Computed values

Q: What does PBE give for K2NaAu3Sb2 (R-3m)?
A: The E_form is -0.39 eV/atom.

Task: estimate the LDA result for a (001)-oriented WGeSi surface (Cmcm) (9.2 Å film).
Answer: surface energy per unit area 2.27 J/m²

Task: estimate the LDA result for a (11-20)-oriented ScGaO3 surface (R3c) (7.7 Å film).
Answer: ionization potential (IP) 6.93 eV

Q: What does HSE06@PBE give for ordered Al0.8Ga0.2N (R3m)?
A: The calculated widest gap in the density of states around E_F is 4.195 eV and the calculated energy gap between occupied and unoccupied states is 4.195 eV.

Task: estimate the r²SCAN result for the Va_{Ti}^0 defect (site 1 of 2) in BaSr2Ti3O9 (P-3m1) (30-atom cell).
Answer: net spin magnetisation per cell 4 μB and highest spin magnetic moment among all atomic sites 0.569 μB

Task: estimate the AM05 result for WC-type TaC (P-6m2).
Answer: electronic density of states near the Fermi level (within about 0.4 eV) 0.737 states/eV per atom

Task: estimate the optB86b-vdW result for a (100)-oriented TiNiGeV surface (Pmn21) (8.4 Å film).
Answer: magnetic moment per atom 0.09 μB per atom

Task: estimate the HSE06@PBE result for a (11-20)-oriented Li2ZrMoO6 surface (R-3) (7.6 Å film).
Answer: calculated lowest direct band-gap energy E_dir 3.912 eV

Q: What does PET-OMat-S+D3(BJ) (machine-learned potential) give for the Ta_{Li}^0 defect (site 1 of 2) in ordered LiTa0.5Nb0.5O3 (R3) (40-atom cell, from the pure elements)?
A: The defect formation enthalpy ΔH_f is 2.52 eV.

Q: What does PBE0@PBE give for a sheet of Sb4SeS5 (Cm) (2 layers)?
A: The calculated lowest direct band-gap energy E_dir is 1.216 eV.

Task: estimate the PBEsol result for a (001)-oriented platinum digermanide surface (Pnnm) (11.7 Å film).
Answer: surface energy per unit area 1.20 J/m²

Q: What does LDA give for CoRhAgCu (P1)?
A: The magnetic moment per atom is 0.55 μB per atom.

Task: estimate the HSE06@PBE result for GaAl5N6 (Cm).
Answer: calculated widest gap in the density of states around E_F 4.902 eV and calculated energy gap between occupied and unoccupied states 4.902 eV

Q: What does r²SCAN give for Ta4WC5 (C2/m)?
A: The electronic density of states near the Fermi level (within about 0.4 eV) is 0.346 states/eV per atom.

Task: estimate the PBEsol result for the (110) surface of chalcopyrite CuInS2 (I-42d) (3.9 Å film).
Answer: conduction band minimum below the vacuum level 3.89 eV
Experiment gives CuInS2 (chalcopyrite, I-42d) an electron affinity of 4.04 eV.

Q: What does optB86b-vdW give for an atomically thin sheet of ordered Bi2S0.5Se1.5Te (C2/m) (2 layers)?
A: The conduction band minimum below the vacuum level is 5.00 eV.

Q: What does PBE0 give for the Cd_{In} defect in InGaAlP3 (P3m1) (1 in 4) (remark: doubtful)?
A: The net spin magnetisation per cell is 0.000 μB and the highest spin magnetic moment among all atomic sites is 0.000 μB.

Task: estimate the PBE+D3 result for a (111)-oriented L12-ordered Au3Cu surface (6.9 Å film) (remark: doubtful: it includes the strain energy of another functional's geometry).
Answer: surface energy per unit area 1.64 J/m²

Q: What does PET-MAD-S 1.6 (machine-learned potential) give for the W_{Mo}^0 defect in W2MoSi6 (C222) (36-atom cell, from the pure elements)?
A: The defect formation enthalpy ΔH_f is 0.54 eV.

Task: estimate the HSE06@PBE result for the Va_{O}^0 defect in HfSnO4 (F-43m) (24-atom cell).
Answer: calculated widest gap in the density of states around E_F 4.184 eV and calculated energy gap between occupied and unoccupied states 4.184 eV

Task: estimate the PBE result for HfZrCN (Pmn21).
Answer: lowest optical phonon frequency at Γ (imaginary shown as negative) 115.6 cm-1

Q: What does PBE give for a thin (10-10)-oriented layer of palladium ditelluride (about 10 Å thick, with Se for the outermost Te)?
A: The workfunction is 5.15 eV.

Task: estimate the PET-OMat-S (machine-learned potential) result for a (111)-oriented Mn3Ge surface (Pm-3m) (4.1 Å film).
Answer: surface energy per unit area 1.66 J/m²

Q: What does PBE give for the (110) surface of zinc-blende InSb (F-43m) (7.0 Å film)?
A: The ionization potential (IP) is 4.60 eV.
Experiment gives it an ionisation energy of 4.77 eV (single crystal, (110) face, photoelectric threshold).

Q: What does PBE give for Ge3Sn3Si2 (Cm)?
A: The calculated energy band gap is 0.00 eV.

Q: What does PBE+D3(BJ) give for ordered Bi2S1.5Se1.5 (C2/m)?
A: The E_form is -0.43 eV/atom.

Task: estimate the PBEsol result for a (311)-oriented fcc cobalt metal surface (13.8 Å film).
Answer: magnetic moment per atom 1.70 μB per atom

Q: What does PBEsol give for the (11-20) surface of MgHgZnS3 (P3m1) (7.9 Å film)?
A: The ionization potential (IP) is 6.06 eV.

Task: estimate the LDA result for a (11-20)-oriented Mg2PCl surface (P-6m2) (6.7 Å film).
Answer: ionization potential (IP) 5.15 eV

Q: What does PBEsol give for a (11-20)-oriented AlBNP surface (P3m1) (7.9 Å film)?
A: The ionization potential (IP) is 5.22 eV.

Task: estimate the PET-MAD-S 1.6 (machine-learned potential) result for a neutral Al interstitial in GaAl4As3Sb2 (Cm) (30-atom cell, from the pure elements).
Answer: defect formation enthalpy ΔH_f 2.08 eV

Q: What does PET-OMat-S (machine-learned potential) give for Li2Ga2AlSn (Cm)?
A: The E_form is -0.19 eV/atom.